DFT results

Compound; Space group; System; Method; Calculated VBM–CBM gap [eV]
brownmillerite Sr₂In₂O₅; -; [100] axis strained by +1.6%, remaining dimensions unchanged; DSH; 3.52
HgZnSe2; I-42d; -; HSE06; 0.94
Cu1 Ru5 W2; Amm2, no. 38; -; r2SCAN; 0.00
Al1 O3 Y1; R-3c, no. 167; -; PBEsol+SOC; 5.03